DFT results

Compound; Case; Functional; Remark; Result
bare TiN(100) surface; "reaction Mo(CO)6 → Mo(CO)5* + CO* at a full inhibitor layer of (dimethylamino)dimethyl(octyl)silane (bound by SiMe2(nOct)(NMe2) → SiC12H28N* + ½ H2; 1.1 per nm²), 1.78 nm² supercell, gas pressure 10 Pa"; transition-state theory on rev-vdW-DF2//r²SCAN+rVV10; "not checked against measurements; from a constrained structure, not a true saddle; with estimated vibrations"; "Arrhenius activation energy of the reaction from the adsorbed state (250 °C) 0.29 eV; log10 of the rate constant of the reaction from the adsorbed state in s⁻¹ (250 °C) 10.3; log10 of the forward rate per site in s⁻¹, ignoring the reverse reaction (250 °C) 2.5"
amorphous SiO2 with 4.1 OH per nm²; "reaction O-H* + Ru(acac)2(CO)2 → O-Ru(acac)(CO)2* + Hacac (Ru(acac)2(CO)2 = bis(acetylacetonato)dicarbonylruthenium) at a full inhibitor layer of bis(dimethylamino)dimethylsilane (bound by SiMe2(NMe2)2 + H* → SiC4H12N* + C2H7N; 2.1 per nm²), 1.45 nm² cell, gas at 10 Pa"; transition-state theory on HSE06-D3(BJ)//r²SCAN+rVV10; "not checked against measurements; from a constrained structure, not a true saddle; one patch of a glass that a learned potential made; the slab has a lower form; the top may be a constrained point on the way into the layer; with estimated vibrations"; "Arrhenius activation energy of the reaction from the adsorbed state (250 °C) 2.13 eV; log10 of the rate constant of the reaction from the adsorbed state in s⁻¹ (250 °C) -9.8; log10 of the reverse rate constant in s⁻¹ (250 °C) 5.9; log10 of the reaction probability per collision (250 °C) -21.4"
amino-functionalized HfO2(001) (monoclinic phase, μ-NH2 coverage 3.8/nm², μ-OH coverage 3.8/nm²); "reaction O-H* + HfCl4 → O-HfCl3* + HCl at a full inhibitor layer of aniline (bound by aniline + NH2* → C6H6N* + NH3; 3.8 per nm²), less one molecule per cell,, 1.06 nm² supercell, gas pressure 10 Pa"; transition-state theory on r²SCAN+rVV10; "not checked against measurements; from a constrained structure, not a true saddle; the products lie above the transition state; the slab has a lower form; with estimated vibrations"; "Arrhenius activation energy of the reaction from the adsorbed state (250 °C) 1.09 eV; log10 of the prefactor of the reaction from the adsorbed state in s⁻¹ (250 °C) 13.6; log10 of the rate constant of the reaction from the adsorbed state in s⁻¹ (250 °C) 3.1; log10 of the reaction probability per collision (250 °C) 0.0"
bare W(110); "reaction HfCp2Cl2 → C10H9Cl2Hf* + H* (by C-H scission; HfCp2Cl2 = dichlorobis(cyclopentadienyl)hafnium) at a full inhibitor layer of aniline (bound by aniline → C6H6N* + ½ H2; 2.7 per nm²), 1.48 nm² cell, gas at 10 Pa"; transition-state theory on rev-vdW-DF2//r²SCAN+rVV10; "not checked against measurements; with estimated vibrations"; "Arrhenius activation energy of the reaction from the adsorbed state (250 °C) 1.55 eV; log10 of the rate constant of the reaction from the adsorbed state in s⁻¹ (250 °C) -2.9; log10 of the reverse rate constant in s⁻¹ (250 °C) 2.4; log10 of the reaction probability per collision (250 °C) -14.1"
clean Cu(111); "reaction [C3H7O]* + Hf(NMe2)4 → NMe2* + [C3H7O]Hf(NMe2)3 (Hf(NMe2)4 = tetrakis(dimethylamido)hafnium) at a full inhibitor layer of isopropanol (bound by iPrOH → C3H7O* + ½ H2; 3.4 per nm²), 1.48 nm² supercell, gas pressure 10 Pa"; transition-state theory on optB88-vdW//r²SCAN+rVV10; "not checked against measurements; from a constrained structure, not a true saddle; with estimated vibrations"; "Arrhenius activation energy of the reaction from the adsorbed state (250 °C) 0.80 eV; log10 of the rate constant of the reaction from the adsorbed state in s⁻¹ (250 °C) 2.2; log10 of the reverse rate constant in s⁻¹ (250 °C) 3.6; log10 of the reaction probability per collision (250 °C) -10.0"
clean Ru(0001); "reaction Rh(acac)3 → C15H20O6Rh* + H* (by C-H scission; Rh(acac)3 = tris(acetylacetonato)rhodium) at a full inhibitor layer of aniline (bound by aniline → C6H6N* + ½ H2; 1.9 per nm²), 1.57 nm² supercell, gas pressure 10 Pa"; transition-state theory on optB88-vdW//r²SCAN+rVV10; "not checked against measurements; with estimated vibrations"; "Arrhenius activation energy of the reaction from the adsorbed state (250 °C) 0.66 eV; log10 of the rate constant of the reaction from the adsorbed state in s⁻¹ (250 °C) 2.8; log10 of the reverse rate constant in s⁻¹ (250 °C) 5.5; log10 of the reaction probability per collision (250 °C) -5.9"
wurtzite CoO(0001) with 5.7 bridging OH per nm² (a model of cobalt's native oxide); "reaction [C4H9O3P]H* + MoCl5 → [C4H9O3P]MoCl4* + HCl at a full inhibitor layer of butylphosphonic acid (bound by BuPO3H2 → PC4H10O3* + H*; 2.8 per nm²), 1.40 nm² cell, gas at 10 Pa"; transition-state theory on HSE06-D3(BJ)//r²SCAN+rVV10; "not checked against measurements; an unconfirmed saddle; its electronic state is in doubt; with estimated vibrations"; "Arrhenius activation energy of the reaction from the adsorbed state (400 °C) 0.64 eV; log10 of the rate constant of the reaction from the adsorbed state in s⁻¹ (400 °C) 8.4; log10 of the reaction probability per collision (400 °C) -0.4"